Computed values

compound	symmetry	case	theory	remark	result
monoclinic V10CoNi	C2/m	-	r2SCAN+rVV10	doubtful: the cell and its end members may not have kept one structure	ΔE_mix vs. Cmmm V5Co and Cmmm V5Ni 2.238 meV atom⁻¹
tetragonal BaYPt2	P4/mmm	-	HSE06 hybrid DFT	without LO-TO splitting	highest-frequency Γ mode without LO–TO splitting 174 cm^-1
cubic LiTiPdGa	F-43m	-	GGA-PBEsol	-	cell volume per atom 13.9 A^3/atom
Hg2Zn2S3Te	P3m1	-	PET-OMAD-S (machine-learned potential)	-	B0 55 GPa
hexagonal W2GaC	P6_3/mmc	at 4.5 GPa	HSE06 hybrid DFT	-	cell volume per atom 12.9 A^3/atom
In3BN2P2	P-4m2	-	HSE06 hybrid DFT	doubtful: it includes the strain energy of another functional's geometry	formation enthalpy 0.05 eV/atom
tetragonal PdCuZn2	P4/mmm	-	GGA-PBEsol	-	lowest optical phonon frequency at Γ (imaginary shown as negative) 134.2 cm^-1
hexagonal SrPt2Zn3	P6/mmm	-	r2SCAN meta-GGA	-	lowest optical phonon frequency at Γ (imaginary shown as negative) 82.78 cm^-1
hexagonal ZrMoS2Te2	P-6m2	-	rVV10	-	calculated E_gap 0.00 eV
tetragonal SrLi2O2	I4_1/amd	-	rigid-ion Morse (force field)	-	isotropic shear modulus μ (Hill approximation) 27.32 GPa; aggregate Young's modulus Y (VRH) 71.27 GPa; elastic constant C11 102.0 GPa; elastic constant C12 13.18 GPa; elastic constant C13 43.31 GPa; elastic constant C33 182.2 GPa
Cs2RbRhF6	R-3	-	DFT-LDA	-	formation enthalpy -2.58 eV/atom
CdGeSe2	P4/mmm	-	rVV10	-	formation enthalpy -0.37 eV/atom